DFT results

According to GGA-PBEsol, a Va_Cu^{0} center in PtCuSn2 (#187) (32-atom cell) has a mean outward NN displacement Δr around the defect of -0.073 Å and a displacement d_max of the most displaced host atom of 0.103 Å.

According to PBE+D3(BJ), a neutral S vacancy in Al2SeS (P-6m2) (32-atom cell) has a mean outward NN displacement Δr around the defect of -0.178 Å and a displacement d_max of the most displaced host atom of 0.179 Å.

At the GGA-PBE level, a neutral Sn vacancy in MgCuSn (F-43m) (24-atom cell) shows a mean outward NN displacement Δr around the defect of 0.122 Å and a displacement d_max of the most displaced host atom of 0.122 Å.

According to GGA-PBEsol, a Va_Te^{0} center in Na2Li2TeSe (#160) (24-atom cell) has a mean outward NN displacement Δr around the defect of -0.068 Å and a displacement d_max of the most displaced host atom of 0.574 Å.

According to GGA-PBEsol, a Va_O^{0} center in sinoite (disilicon dinitride oxide) (40-atom cell) has a mean outward NN displacement Δr around the defect of -0.244 Å and a displacement d_max of the most displaced host atom of 0.255 Å.

According to GGA-PBE, a Va_O^{0} center (next to 1 Hf and 2 Sn) in HfSnO4 (#65) (24-atom cell) has a mean outward NN displacement Δr around the defect of -0.047 Å and a displacement d_max of the most displaced host atom of 0.150 Å.

According to r²SCAN, a neutral Hf vacancy in Hf2ZrTiO8 (I-42m) (24-atom cell) has a mean outward NN displacement Δr around the defect of 0.338 Å and a displacement d_max of the most displaced host atom of 0.814 Å.

According to GGA-PBE, a Va_Si^{0} center (next to 1 Ge and 3 Sn) in SnGe5Si2 (#156) (32-atom cell) has a mean outward NN displacement Δr around the defect of -0.216 Å and a displacement d_max of the most displaced host atom of 0.301 Å.

According to r²SCAN, a Va_B^{0} center in cristobalite-type boron phosphate (30-atom cell) has a mean outward NN displacement Δr around the defect of 0.111 Å and a displacement d_max of the most displaced host atom of 0.193 Å.

At the GGA-PBE level, a neutral K vacancy in K2NaCl3 (P-3m1) (24-atom cell) shows a mean outward NN displacement Δr around the defect of 0.108 Å and a displacement d_max of the most displaced host atom of 0.115 Å.

According to GGA-PBEsol, a Cr_V^{0} center in MgVCrO4 (#74) (28-atom cell) has a mean outward NN displacement Δr around the defect of -0.020 Å and a displacement d_max of the most displaced host atom of 0.034 Å.

At the r²SCAN level, a neutral P-on-As antisite (site 2 of 2) in Ga3P2As (Cm) (36-atom cell) shows a mean outward NN displacement Δr around the defect of -0.060 Å and a displacement d_max of the most displaced host atom of 0.066 Å.

At the GGA-PBEsol level, a neutral Sr vacancy in MgCu2-type SrAl2 (Fd-3m) (24-atom cell) shows a mean outward NN displacement Δr around the defect of -0.027 Å and a displacement d_max of the most displaced host atom of 0.228 Å.

At the GGA-PBE level, a Va_As^{0} center in Al4P3As (#160) (32-atom cell) shows a mean outward NN displacement Δr around the defect of -0.180 Å and a displacement d_max of the most displaced host atom of 0.183 Å.

At the r²SCAN level, a Sb_Li^{0} center in LiSb (#123) (32-atom cell) shows a mean outward NN displacement Δr around the defect of 0.078 Å and a displacement d_max of the most displaced host atom of 0.092 Å.

According to GGA-PBE, a Va_N^{0} center (site 3 of 8) in In3GaN4 (#6) (32-atom cell) has a mean outward NN displacement Δr around the defect of 0.067 Å and a displacement d_max of the most displaced host atom of 0.295 Å.